Simulation summary

Calculations on NH2 on Ru(0001) with 5.9 preadsorbed N atoms per nm² (slab cell with a surface area of 1.02 nm²) with rev-vdW-DF2 yield a net Bader charge of the adsorbate of -0.26 e, a ΔΦ (after minus before adsorption) of -0.48 eV and a wavenumber of the stiffest harmonic adsorbate mode of 3422 cm-1.

With rev-vdW-DF2, we obtain for B2(ads) on Mo(110) a net Bader charge of the adsorbate of -1.07 e, a ΔΦ upon adsorption (1 adsorbate per 1.12 nm²) of 0.21 eV and a wavenumber of the stiffest harmonic adsorbate mode of 1047 cm-1.

With r2SCAN+rVV10, we obtain for SO2 on α-quartz SiO2(0001) with 9.7 geminal silanols per nm² (molecularly adsorbed at 0.70 per nm²) a net Bader charge of the adsorbate of -0.04 e and a VL shift upon adsorption of -0.19 eV.